DFT results

Compound	Symmetry	System	Method	Remark	Result
tetragonal MnCuTlSe2	I-4m2, no. 119	In-for-Mn substitution, 1 of 5 replaced	r2SCAN+rVV10	not the ground state	computed HOMO-LUMO energy gap ΔE_HL 0.000 eV
akimotoite (MgSiO3)	-	Ru-for-Si substitution, 1 of 14 replaced	DD-r2SCANH	-	computed HOMO-LUMO energy gap ΔE_HL 4.703 eV; total magnetic moment per cell 2 Bohr magnetons; max. atomic spin moment m_s 1.674 Bohr magnetons
tetragonal ZnPd6Zr	P4/mmm, no. 123	-	DFT (r2SCAN)	-	unit cell dimension a 5.612 angstrom; lattice parameter c 3.889 angstrom
tetragonal AgAuZr4 (110)	P4/mmm, no. 123	9.2 Å slab	DFT (r2SCAN)	-	surface energy σ 1.83 J/m^2
orthorhombic Zn2Ca2Sr	Cmmm, no. 65	-	PBEsol+D3(BJ)	-	D(E) averaged from about 0.2 eV below to about 0.2 eV above E_F 0.844 states/eV per atom
hexagonal InSc2Se	P6_3/mmc, no. 194	Pb-for-In substitution, 1 of 8 replaced	DFT-PBEsol	-	D(E) averaged from about 0.4 eV below to about 0.4 eV above E_F 0.562 states/eV per atom
monoclinic Sc6Ge2PTe3 (010)	C2/m, no. 12	5.9 Å slab	BEEF-vdW	-	D(E) averaged from about 0.2 eV below to about 0.2 eV above E_F 0.903 states/eV per atom
triclinic Zn4Ag4Au5	P-1, no. 2	neutral Au on the Ag site, 26-atom supercell	SOGGA11	doubtful	D(E) averaged from about 0.4 eV below to about 0.4 eV above E_F 0.307 states/eV per atom
wurtzite InSb	P63mc	-	r2SCAN+rVV10	-	computed HOMO-LUMO energy gap ΔE_HL 0.138 eV
Co5Ni7B4	P1	-	hybrid DFT (HSE06)	-	computed E_gap 0.00 eV
KHg2AlS4	I222	(100) surface, 12.8 Å film	HSEsol+SOC	-	computed E_gap 2.98 eV
IrRh5S8	I-4m2	neutral C interstitial, 28-atom cell, from the pure elements	optB88-vdW	doubtful: it includes the strain energy of another functional's geometry	E_form 2.96 eV
tetragonal NbTl2CsTe4 (100)	I-42m, no. 121	12.3 Å slab	DFT (r2SCAN)	-	ionization energy 5.30 eV
rhombohedral Ti2SbTe2	R-3m, no. 166	2D slab, 2-layer-thick film	HSEsol	-	D(E) averaged from about 0.2 eV below to about 0.2 eV above E_F 0.430 states/eV per atom
orthorhombic AlMn6V5	Immm, no. 71	neutral vanadium monovacancy (site 1 of 3), 24-atom supercell, referenced to the pure elements	DFT (r2SCAN)	doubtful	E_form 2.78 eV
Co2AgAl	P-6m2	-	r2SCAN+rVV10	-	net magnetization 0.75 μ_B/atom
orthorhombic ordered WGe0.75Si1.25	Amm2, no. 38	-	DFT-PBEsol	-	formation energy -0.27 eV/atom
monoclinic CdMg2Te3 (010)	Cc, no. 9	6.8 Å slab	hybrid DFT (HSE06)	-	computed E_gap 2.89 eV
tetragonal Sc4CSn2	I4/mmm, no. 139	-	DFT (LDA)	doubtful: it includes the strain energy of another functional's geometry	formation energy -0.81 eV/atom
L12 Sn3U	-	-	DFT-PBEsol	not the ground state; doubtful	net magnetization 0.31 μ_B/atom
hexagonal ordered YTe0.5Se0.5 (11-20)	P6_3/mmc, no. 194	8.2 Å slab	DFT (r2SCAN)	doubtful: it includes the strain energy of another functional's geometry	surface energy σ 0.91 J/m^2
CaMgSe2	Amm2	-	DFT-PBEsol	doubtful: the cell and its end members may not have kept one structure	excess enthalpy over a mechanical mixture of P63mc MgSe and P63mc CaSe 29.57 meV/atom
rhombohedral Sn3P4 (11-20)	R-3m, no. 166	10.2 Å slab	DFT (r2SCAN)	-	electron work function 4.59 eV
tetragonal ordered Ca4As2.5P0.5	I-4, no. 82	neutral interstitial As, 28-atom supercell	DFT (r2SCAN)	-	maximum host-atom displacement Δr_max 0.376 angstrom
SrMgSn	Pnma	(001) surface, 4.4 Å film	TM	doubtful: it includes the strain energy of another functional's geometry	surface energy σ 0.76 J/m^2
Zr2Ta3Ir	P63/mmc	(10-10) surface, 9.5 Å film	r2SCAN+SOC	-	D(E) averaged from about 0.2 eV below to about 0.2 eV above E_F 1.090 states/eV per atom
alpha-cristobalite GeO2	P41212	Pb substituting for Ge, 1 in 8	optB88-vdW	doubtful: it includes the strain energy of another functional's geometry	ΔE_sub 3.24 eV
tetragonal ordered Sr0.5Ca2.5Zn2	P4/mmm, no. 123	-	DFT-PBEsol	-	D(E) averaged from about 0.2 eV below to about 0.2 eV above E_F 0.803 states/eV per atom
monoclinic Cd2MgSTe2	Cm, no. 8	Se-for-Te substitution (next to 2 Cd and 2 Mg), 1 of 12 replaced	DFT-PBEsol	-	ΔE_sub -0.56 eV
Ta4Rh5In	P4/mmm	(110) surface, 8.1 Å film	DFT-PBEsol	-	D(E) averaged from about 0.2 eV below to about 0.2 eV above E_F 0.834 states/eV per atom
triclinic Ga2Zn3CdAg2S8	P1, no. 1	Cl-for-S substitution (site 2 of 8), 1 of 16 replaced	r2SCAN+D3(BJ)-ATM	-	total magnetic moment per cell 1 Bohr magnetons; max. atomic spin moment m_s 0.252 Bohr magnetons
trigonal ordered Hg0.25Zn0.75S (11-20)	P3m1, no. 156	9.6 Å slab	DFT (r2SCAN)	-	ionization energy 6.10 eV